r2SCAN+D3(BJ)-ATM+SOC gives a neutral Pt vacancy (site 1 of 4) in Ca2Pt7GaP3 in I-4m2 (26-atom cell) a DOS near EF (about ±0.4 eV) of 0.329 states/eV per atom. DFT (r2SCAN) predicts that Au4GeSb3 in Pm-3m has a cell length a of 5.634 angstrom. DFT (r2SCAN) predicts that substitutional Ag on the Pd site (site 1 of 4) in Hf2Pd9Sn in P4/mmm (1/18 substitution) has a cell length a of 4.009 angstrom, a c-axis length of 11.92 angstrom, an average distance from the dopant site to its 12 nearest neighbors of 2.855 angstrom and an atomic volume change ΔΩ/Ω0 of 0.685 %. DFT (r2SCAN) gives the Zn2GeTe4 (101) surface in I-42m (10.6 Å thick layer) a theoretical lowest direct band-gap energy E_dir of 1.302 eV. r2SCAN0 predicts that a neutral Te vacancy defect (site 2 of 7) in ordered ZnSe0.125Te0.875 in P3m1 (calculated in a cell of 48 atoms) has a theoretical widest gap in the density of states around EF of 2.504 eV and a theoretical energy gap between occupied and unoccupied states of 2.504 eV. DFT (r2SCAN) predicts that substitutional vanadium on the Fe site (site 2 of 2) in FeSi2 in Cmce (1/16 substitution) has a theoretical widest gap in the density of states around EF of 0.482 eV and a theoretical energy gap between occupied and unoccupied states of 0.087 eV. In experiments on undoped FeSi2 (β, Cmce), the band gap is 0.87 eV (pseudo-direct, approximate). DFT (r2SCAN) gives the (010) surface of Rb2AgNbS4 in Fddd (13.5 Å film) a theoretical lowest direct band-gap energy E_dir of 1.926 eV. HISS gives the AcBr2I (001) surface in Cmcm (9.5 Å thick layer) a theoretical band gap Eg of 4.7 eV. OFR2 predicts that HfTi2Cu3Ga3 in Amm2 (remark: doubtful: it includes the strain energy of another functional's geometry) has an energy of mixing ΔE_mix (reference states: HfCuGa and TiCuGa, both in space group P-62m) of 3.730 meV per atom. r2SCAN+rVV10 gives a neutral Pd vacancy in K2PdF3Cl in Amm2 (28-atom cell, from the pure elements) (remark: doubtful: it includes the strain energy of another functional's geometry) an energy of formation of 3.6 eV. r2SCAN+rVV10 predicts that Ge2ZnO2Br2 in P-1 has a volume of 19 Å3/atom. DFT (r2SCAN) gives substitutional As on the Te site (site 4 of 8) in ordered Hg0.875Zn0.125Te in Pm (1/16 substitution) a cell length a of 7.914 angstrom, a cell length b of 4.574 angstrom, a c-axis length of 15.26 angstrom, an average distance from the dopant site to its 4 nearest neighbors of 2.577 angstrom and an atomic volume change ΔΩ/Ω0 of -1.707 %.